- IrCo4 (I4/mmm), (101) surface, 7.6 Å film: DFT-LDA (remark: doubtful: it includes the strain energy of another functional's geometry) surface energy 3.4 J/m2
- TiSiO4 (0 1 0) (Cmmm, orthorhombic), t_film = 9.4 Å: GGA-PBEsol surface energy 1.3 J/m2
- Mn2Co2SiGe (11-20) (P-6m2, hexagonal), t_film = 4.0 Å: HSE06 hybrid DFT (remark: doubtful: it includes the strain energy of another functional's geometry) surface energy 1.3 J/m2
- Mg8ScPt6 (0001) (R-3, rhombohedral), t_film = 10.8 Å: rMS-RPBEl (remark: doubtful: it includes the strain energy of another functional's geometry) surface energy 0.9 J/m2
- Mg4IrPtSi2 (11-20) (P-6m2, hexagonal), t_film = 10.5 Å: rMS-RPBEl (remark: doubtful: it includes the strain energy of another functional's geometry) surface energy 1.2 J/m2
- Zr5Ag (1 0 1) (P4/mmm, tetragonal), t_film = 6.1 Å: PET-OMat-S (machine-learned potential) surface energy 1.6 J/m2
- Mg3IrCu2 (10-10) (P-3m1, trigonal), t_film = 11.4 Å: rev-vdW-DF2 (remark: doubtful: it includes the strain energy of another functional's geometry) surface energy 1.6 J/m2
- TiS (11-20) (P6_3/mmc, hexagonal), t_film = 14.4 Å: r2SCAN meta-GGA surface energy 1.3 J/m2
- LaHS2 (1 1 0) (P2_1/m, monoclinic), t_film = 10.1 Å: HSE06 hybrid DFT (remark: doubtful: it includes the strain energy of another functional's geometry) surface energy 0.8 J/m2
- Ca2VO4 (Pbam), (010) surface, 4.6 Å film: GGA-PBEsol surface energy 1.4 J/m2
- K2RuCl4Br2 (1 0 1) (I4/mmm, tetragonal), t_film = 11.4 Å: TM (remark: doubtful: it includes the strain energy of another functional's geometry) surface energy 0.1 J/m2
- Cu5Al2Si (I4/mmm), (100) surface, 5.6 Å film: GGA-PBEsol surface energy 1.4 J/m2
- SrCa5Zn6 (Cmmm), (010) surface, 7.8 Å film: HSE06 hybrid DFT (remark: doubtful: it includes the strain energy of another functional's geometry) surface energy 0.7 J/m2
- HfPt2 (I4/mmm), (100) surface, 8.6 Å film: HSE06 hybrid DFT (remark: doubtful: it includes the strain energy of another functional's geometry) surface energy 2.2 J/m2
- YBiV2O8 (1 0 0) (I-4m2, tetragonal), t_film = 7.2 Å: r2SCAN+rVV10 surface energy 0.6 J/m2
- RbKCd2As2 (P-3m1), (11-20) surface, 11.3 Å film: MACE-MPA-0 (machine-learned potential) surface energy 0.4 J/m2
- Pt5Pd (1 1 0) (P4/mmm, tetragonal), t_film = 5.9 Å: HSE06 hybrid DFT (remark: doubtful: it includes the strain energy of another functional's geometry) surface energy 1.9 J/m2
- Cd4ZnS4Se (0 1 0) (Imm2, orthorhombic), t_film = 4.1 Å: PET-OMat-S (machine-learned potential) surface energy 0.3 J/m2
- MgZn3Te4 (P3m1), (11-20) surface, 4.3 Å film: GGA-PBEsol surface energy 0.3 J/m2
- LiCrSe2 (11-20) (R-3m, rhombohedral), t_film = 7.3 Å: r2SCAN meta-GGA surface energy 0.8 J/m2
- CdGeO3 (0 0 1) (C2/c, monoclinic), t_film = 10.5 Å: mBEEF (remark: doubtful: it includes the strain energy of another functional's geometry) surface energy 0.8 J/m2
- Y2Sc4Sn3O2 (1 0 1) (I4/mmm, tetragonal), t_film = 8.5 Å: r2SCAN meta-GGA surface energy 1.2 J/m2
- InAl2P2Sb (1 0 0) (I-4m2, tetragonal), t_film = 6.2 Å: LAK (remark: doubtful: it includes the strain energy of another functional's geometry) surface energy 0.8 J/m2
- L12 TiAl3 (1 1 1) (Pm-3m, cubic), t_film = 6.8 Å: rev-vdW-DF2 (remark: doubtful: it includes the strain energy of another functional's geometry) surface energy 1.2 J/m2
- K2CdGeSe4 (0 0 1) (I-42m, tetragonal), t_film = 16.9 Å: r2SCAN meta-GGA surface energy 0.8 J/m2
- TiNi6Ge6 (10-11) (P6/mmm, hexagonal), t_film = 7.5 Å: MACE-MPA-0 (machine-learned potential) surface energy 1.3 J/m2
- Sc4S (10-11) (R-3m, rhombohedral), t_film = 8.8 Å: PET-MAD-S 1.6 (machine-learned potential) (remark: doubtful: the cells may differ in a second way, such as a distortion that only some of them made, so their differences needn't come from the stated change) surface energy 1.0 J/m2
- Pt2CuGa (1 0 0) (I4/mmm, tetragonal), t_film = 9.9 Å: GGA-PBEsol surface energy 1.9 J/m2
- Nb5SiAs2 (I4/mcm), (101) surface, 11.4 Å film: TM (remark: doubtful: it includes the strain energy of another functional's geometry) surface energy 2.2 J/m2
- Hf2IrSi2 (1 0 0) (P4/mbm, tetragonal), t_film = 6.2 Å: HSE06 hybrid DFT (remark: doubtful: it includes the strain energy of another functional's geometry) surface energy 2.3 J/m2
- CaCu2Al (R3m), (11-20) surface, 6.3 Å film: SevenNet-0 (machine-learned potential) surface energy 0.9 J/m2
- PtAg (1 1 0) (P4/nmm, tetragonal), t_film = 7.9 Å: mBEEF (remark: doubtful: it includes the strain energy of another functional's geometry) surface energy 1.3 J/m2